Calculated properties

- Ga dangling bond with three N back-bonds and added SH near the Si₃N₄ interface on the polar faces of GaN, depth 0.6 Å in the GaN, Ga-polar (0001) face against Si₃N₄, interface 1: HSE06 (remark: one site in one model; the defect moves or rebonds away from this site; the site was built around H, so may be tight; a lower structure may be missing; the passivant also bonds to other atoms; a nearby site is lower; a lower state of another sort isn't counted; its depth differs with its charge; not checked against measurements) energy released on binding a free SH radical, EF at the CBM of GaN 1.46 eV
- Ir(111) with a quarter monolayer of O adsorbed at fcc hollows in a (2×2) pattern, C atom (in C7H9Ru; bonded to 3 H and C) of the adsorbed product of the step Ru(EtCp)2 → Ru(EtCp)* + EtCp*, adsorbed at a surface density of 0.98 × 10¹⁴ per cm²: PBEsol ΔSCF on r2SCAN+rVV10 geometries (remark: not checked against measurements; the product may have lower forms) core-level C 1s binding-energy shift (relative to C bonded to 3 H and C in gaseous Ru(EtCp)2, after adding the adsorbate-free surface's work function) 0.10 eV
- wurtzite Al₀.₆₇Sc₀.₃₃N(0001) film sandwiched between Ti-terminated TiN(111) electrodes under short-circuit conditions, 8 cation planes thick, ordered alloy with zigzag chains of the rarer cation, rock-salt TiN strained to fit the film, abrupt single-domain model, polarized from bottom to top, with one N vacancy in the outermost layer at the bottom interface, one per 55 Å², neutral cell, planes counted from the interface that the polarization points away from: r2SCAN+rVV10 (remark: not checked against measurements; the electrode is strained by up to 5.6%) average atoms-in-molecules (AIM) charge per cation in cation layer 7 2.22 e, average atoms-in-molecules (AIM) charge per cation in cation layer 8 1.74 e
- amorphous oxide with a metal composition of In:Ga:Zn = 1:3:2, O vacancy holding two H (charge +2): r²SCAN (remark: not checked against measurements; a learned potential made the glass; without the cell's charged background, about 0.2 eV higher per unit of positive charge; with the core hole its sign may differ; some sites include a lasting rearrangement of the glass) initial-state O 1s core-level shift (CLS) in binding energy versus the same atoms in the pristine host, averaged first over non-OH O within a 4 Å radius of the defect and then over 8 defect sites 0.19 eV, initial-state O 1s core-level shift (CLS) in binding energy, averaged over non-OH O within a 4 Å radius of the defect versus the same atoms in the pristine host, lowest among 8 defect sites 0.06 eV, initial-state O 1s core-level shift (CLS) in binding energy, averaged over non-OH O within a 4 Å radius of the defect versus the same atoms in the pristine host, highest among 8 defect sites 0.34 eV
- Si₃N₄(0001) (β phase, NH₂: 6.0 nm⁻², NH: 6.0 nm⁻²), F atom (bonded to C; 1.7 Å above the adsorbate-free surface's top heavy atom; one of 3 alike) of intact adsorbed hexafluoroacetylacetone (enol), adsorbed at a surface density of 0.67 × 10¹⁴ per cm²: HSE06 ΔSCF on r2SCAN+rVV10 geometries (remark: not checked against measurements; at best metastable, as a reacted form is lower) core-level F 1s binding-energy shift relative to F bonded to C in gaseous Hhfac, a mean over 3 such atoms -2.77 eV
- gas-phase protolysis WH2Cp2 + CH3CH2OH → WH2(CH3CH2O)Cp + CpH: transition-state theory with Eckart tunneling on ωB97M-V//ωB97X-D3(BJ) (remark: this method missed its lab check on rates; part of the path wasn't followed, so the barrier may be higher) base-10 logarithm of the high-pressure-limit probability of reaction per collision at 100 °C -26.7, base-10 logarithm of the high-pressure-limit probability of reaction per collision at 200 °C -22.4, base-10 logarithm of the high-pressure-limit probability of reaction per collision at 300 °C -19.5, base-10 logarithm of the high-pressure-limit probability of reaction per collision at 400 °C -17.5
- amorphous oxide with a metal composition of In:Ga:Zn = 1:3:6, O atom (bonded to 1 In, 1 Ga and 1 Zn; 3.52 Å from the defect) at interstitial H (charge +1; as a hydroxyl; nearest metals Zn at 2.5 Å, Zn at 2.5 Å, Zn at 2.6 Å, Ga at 3.1 Å and In at 3.6 Å): LAK on r2SCAN geometries (remark: such values missed their lab check; a learned potential made the glass; includes a lasting rearrangement of the glass) NQCC C_Q for ¹⁷O 4.71 MHz
- MoH₂(O)Cl₂ + H₂ → MoH₃(O)Cl + HCl (gas-phase protonolysis): CCSD(T)//ωB97X-D3(BJ) (remark: the same calculation in ωB97M-V missed its lab check on transition metals' reaction enthalpies) enthalpy of reaction at 298 K 73.8 kJ/mol
- alpha-Ge, (B_Ge–P_Ge) defect complex, at the measured lattice, charge 0, C3v symmetry, local vibrational mode: the 2nd highest of 4, mainly a stretch of P-B: PBEsol ω_harm (64-site cell, 1 k-point) 508 1/cm
- gaseous Cr(CO)4(NMe3), name: tetracarbonyl(trimethylamine)chromium: binary-encounter-Bethe (BEB) theory on Hartree-Fock orbitals with an ωB97M-V threshold (remark: not checked against measurements; its ionization threshold is unsure) total electron-impact ionization cross section at 8 eV 0.133 Å², total electron-impact ionization cross section at 10 eV 0.676 Å², total electron-impact ionization cross section at 12 eV 1.28 Å², total electron-impact ionization cross section at 15 eV 2.24 Å², total electron-impact ionization cross section at 20 eV 5.92 Å², total electron-impact ionization cross section at 30 eV 13.5 Å²
- bixbyite In₂O₃, (Si_In–Zn_In) defect complex, charge +1, spin 1/2, on the In site with 6 O at a mean 2.19 Å and the In site with 6 O at a mean 2.19 Å, about C1 symmetry, nucleus: In with 6 O at 2.14 to 2.41 Å, 2.19 Å from the atom with the most spin: HSE06 (remark: a lower, rearranged state exists; the isotropic part lacks core polarization) ¹¹⁵In hyperfine A-tensor eigenvalue with the smallest absolute value -85.6 MHz, intermediate-magnitude principal value of the ¹¹⁵In hyperfine tensor -88.3 MHz, ¹¹⁵In HFC tensor principal value of greatest magnitude -89.4 MHz
- third transition state in the aqueous cleavage of the Si-O bond of Si(OH)F2-OH by water (helped by H3PO4), 3 further explicit waters, etchant at 1 mol/L, associative path; at this point: H transfer: ωB97M-V/SMD//B3LYP-D4 Wiberg bond index of the Si–O bond to the leaving group 0.60, IAO net charge q(Si) of the central atom 1.97 e, IAO charge on the leaving O -0.79 e
- monoclinic HfO2 in P21/c, Os on Hf's site, charge +3, spin 1/2, about C1 symmetry, nucleus: Os with 7 O at 1.83 to 2.16 Å, part of the defect and with the most spin: DD-PBE0 on HSE06 geometries (remark: transition-metal guests' couplings missed their lab check; much of the isotropic part may be the PAW potential's error; the PAW potential made test molecules' isotropic parts too large; the orbital term is left out, and may be large; the isotropic part lacks core polarization) ¹⁸⁹Os HFC constant a_iso -312 MHz
- Si(100)(2×1) with OH–Si–Si–H dimers all oriented the same way in the row, after F replaces 3.4 OH/nm², recoil ejection of SiF from the surface, recoil group: whole SiF, direction: outward normal, Si-Si bonds to surface: 3, depth of group's Si below highest atom: 1.51 Å, cell: 1.18 nm², temperature: 0 K: r2SCAN+rVV10 on r2SCAN geometries (remark: the same calculation in r2SCAN missed its lab check on differences between elements' cohesive energies) unrelaxed removal energy of neutral SiF (all atoms fixed) 6.57 eV
- O vacancy decorated with 2 H atoms in the interfacial region of SiO₂ on the polar faces of GaN, 1.4 Å inside the a-SiO₂ layer, measured from interface 2 with the N-face (000-1) of GaN: r²SCAN (remark: one site in one model; a metastable level in HSE06; the passivant doesn't stay bonded at the defect; the defect moves or rebonds away from this site; a nearby site is lower; a lower state of another sort isn't counted; includes a wider rearrangement of the stack; the same calculation in HSE06 missed its lab check) Et − Ev (+4/+3), GaN 0.52 eV
- Mo₃Si in Pm-3n, vanadium diffusion by exchange with a vacancy, on the Mo sublattice, in a pair with one Mo vacancy: RPBE on r2SCAN geometries (remark: not checked against measurements) impurity–vacancy binding energy (positive if attractive) -0.03 eV
- elementary step HCOOH(ad) → CHOH(ad) + O(ad) on acac-modified Rh(211) (ligand density 1.7 nm⁻²), 1.78 nm² cell, acac: acetylacetonate: optB88-vdW//rev-vdW-DF2 (remark: the same calculation in rev-vdW-DF2 missed its lab check on clean surfaces' barriers) barrier height from the adsorbed reactant to the transition state 0.99 eV, reverse reaction barrier with respect to separately adsorbed products 1.19 eV
- α-AlF3(01-12) at its sixfold site, ligand transfer F* + SiBr4 → Br* + SiFBr3, which hands Br to a top Al atom (originally bonded to 6 F), 1.92 nm² cell: r2SCAN+rVV10 (remark: this method missed its lab check on barriers; a more strongly bound state lies off this path; the saddle may be that of another motion) Ea,overall (largest rise from any state to a later one, incl. desorption) 0.65 eV
- In replacing Zn at the 180° (21-30) DW in wurtzite-phase ZnO, kinked IDB*, kink spacing 2½ cells, migrating by kink motion, charge state +1, one defect per 89 Å² of wall: HSE06 on r2SCAN+rVV10 geometries (remark: not checked against measurements; uncorrected for its images' field, which can attract the wall) defect binding energy at the domain wall, where positive values favor binding 0.025 eV, absolute value of the defect energy difference between the two domains 0.000 eV
- OH-terminated α-cristobalite SiO₂(101) with 4.9 OH nm⁻² as single silanols, reaction O-ZrCl(OH)2* + H2O → O-Zr(OH)3* + HCl (co-reactant's ligand exchange; following O-H* + ZrCl4 → O-ZrCl3* + HCl and then O-ZrCl3* + H2O → O-ZrCl2(OH)* + HCl and then O-ZrCl2(OH)* + H2O → O-ZrCl(OH)2* + HCl; the grafted Zr is bonded to one O and one OH of the surface), 1.63 nm² supercell: HSE06-D3(BJ)//r2SCAN+rVV10 (remark: not checked against measurements) reactant adsorption energy (negative if bound) -0.68 eV, ΔE from infinitely separated reactants to infinitely separated products 0.43 eV, ΔE (separated reactants → adsorbed products, before desorption) 0.05 eV, desorption energy of the gaseous byproduct 0.38 eV
- monoclinic O₂Zr in P2₁/c, (Hf_Zr–N_O) defect complex, charge 0, spin 1/2, on the O site with 3 Zr at a mean 2.09 Å, about C1 symmetry, nucleus: N with 1 Hf at 2.11 Å and 2 Zr at 2.12 to 2.20 Å, part of the defect and with the most spin: HSE06 (remark: this charge is never the stable one) spin-up minus spin-down p occupation in the atom's PAW sphere 0.511 electrons
- formation of SiH(OH)₂(SiH₃) and H₂ from H₂O and SiH₂(OH)(SiH₃) in aqueous solution, non-ionized species at 1 mol·L⁻¹ in pure water, solvent not modeled explicitly: DLPNO-CCSD(T)/CBS//B3LYP-D4 plus ωB97M-V/SMD solvation (remark: checked against only a few measurements) ΔG of reaction (25 °C) -77.1 kJ/mol
- CMo in P-6m2, Ir dissolved, chemical potentials bounded by the elemental phases or spontaneous vacancy formation, competing compounds not considered: r²SCAN (remark: not checked against measurements) equilibrium activation energy for diffusion by the interstitial mechanism, relative to its most stable site (Mo-rich limit) 9.10 eV, equilibrium activation energy for diffusion by the interstitial mechanism, relative to its most stable site (C-rich limit) 9.53 eV
- Sn(CH₃O)Cl₃···CH₃OH precursor complex on the gas-phase protolysis pathway to Sn(CH₃O)₂Cl₂ + HCl, spin multiplicity 1: PBE0-D3(BJ)//ωB97X-D3(BJ) (remark: not checked against measurements) enthalpy relative to the separated reactants at 298 K -46.3 kJ/mol
- LaAlO₃ glass, reaction Al-O + H2O → Al-OH + H-O of one molecule with one Al-O bond, one representative bond, r = 1.75 Å, attacked atom Al (neighbors O ×4), leaving atom O (neighbors Al ×2, La ×2, angles to the bond 85°/121°/126°): r2SCAN on r2SCAN+rVV10 geometries (remark: the same calculation in r2SCAN+rVV10 missed its lab check on reaction energies; a learned potential made the glass; other bonds change too; the search is unsure in glasses with a metal) energy of the product minus that of the free molecule plus the empty glass 0.45 eV
- CSi in P6₃mc, Si-site Be impurity at the basal 90° Shockley partial dislocation with C core, 4H polytype, Burgers vector 1/3⟨1-100⟩, line along ⟨11-20⟩, glide plane (0001), core structure: glide set, with the double-period reconstruction, one defect per 12.3 Å of line: HSE06 on r2SCAN geometries (remark: the same calculation in r2SCAN missed its lab check in Si) binding energy to the dislocation (positive = attractive) at a Fermi level 0.49 eV above the VBM 1.77 eV, binding energy to the dislocation (positive = attractive) at a Fermi level 2.91 eV above the VBM 0.16 eV
- BCl₂F + HF → BClF₂ + HCl (gas-phase protonolysis): ωB97M-V//ωB97X-D3(BJ) (remark: this method missed its lab check on activation energies) enthalpy of activation at 298 K (singlet pathway, from separated reactants) 48.7 kJ/mol
- MoS2, recoiling S atom, 2H polytype, bonded to 3 Mo, 150-atom cell at 0 K, at r2SCAN+rVV10's lattice, kicked about 3° off the line of one of its bonds, towards that neighbour, 3° from pointing at a bonded neighbour, 47° from the c axis, on a line that passes 0.1 Å from the Mo atom 2.4 Å ahead, one trajectory after a recoil of 24.8 eV: RPBE on r2SCAN geometries (remark: not checked against measurements) maximum potential energy along the trajectory relative to the perfect crystal 19.21 eV
- a free-standing (11-20) film of 10 cation layers cut from α (corundum, R-3c) Ga2O3, indexed on a 5.0 × 5.0 × 13.4 Å cell, bare: r2SCAN+rVV10 (remark: not checked against measurements) average nearest-neighbour bond length in cation plane 1 counted inwards from the surface (mean of upper and lower faces) 1.930 angstrom, average nearest-neighbour bond length in cation plane 2 counted inwards from the surface (mean of upper and lower faces) 1.967 angstrom, average nearest-neighbour bond length in cation plane 3 counted inwards from the surface (mean of upper and lower faces) 1.985 angstrom, average nearest-neighbour bond length in cation plane 4 counted inwards from the surface (mean of upper and lower faces) 1.983 angstrom, average nearest-neighbour bond length in cation plane 5 counted inwards from the surface (mean of upper and lower faces) 1.984 angstrom
- rock-salt MgO supercell with 8 of its 16 Mg atoms replaced by Zn, one SQS realization, zero-stress geometry, s.g. P1, a ≤ b ≤ c in pseudocubic notation: PBEsol on r2SCAN+rVV10 geometries (remark: not checked against measurements) avg. O Born effective charge (BEC, aa component) -2.17 e, mean Born effective charge Z*bb of O -2.17 e, mean Z*cc(O) -2.17 e
- aqueous conversion of [Ce(C2H6O7P2)(H2O)6]⁺ (capped square antiprismatic, doublet, ligand bound by 1 alcohol OH and 2 phosphoryl O, protonated at coordinated alcohol O and phosphoryl O ×2) to [Ce(C2H6O7P2)(H2O)6]⁺ (square antiprismatic, doublet, ligand bound by 2 phosphoryl O, protonated at alcohol O and phosphoryl O ×2), ligand, in any protonation state: 1-hydroxyethane-1,1-diphosphonate: PBE0-D3(BJ)/SMD//B3LYP-D4 with no outer waters (remark: not checked against measurements) standard free energy change ΔG° at 25 °C -5.2 kJ/mol
- Ti2CN in I41/amd, B trapped at a vacancy of N, B next to 6 Ti, one C atom moved from its own site to a site of N: r²SCAN d_min(B-Ti) 2.16 angstrom, off-centre distance of boron from the closest ideal carbon site (vacated) 0.00 angstrom